Calculated properties

Task: estimate the PET-OMat-S (machine-learned potential) result for Ag5PdSn2 (Pmm2) (remark: without LO-TO splitting).
Answer: highest optical phonon frequency at Γ 150 cm^-1

Q: What does DFT-PBEsol give for TaWN2 (Pmm2) (ordered, space group Pmm2, 17% unlike pairs)?
A: The mean atomic volume is 10 Å3/atom.

Q: What does DFT-PBE give for Sc2InAl2N5 (R-3m)?
A: The calculated band gap Eg is 0.9 eV.

Task: estimate the AM05 result for YScInN3 (P3m1) (remark: doubtful).
Answer: hole effective mass (harmonic mean over directions) 0.423 m_e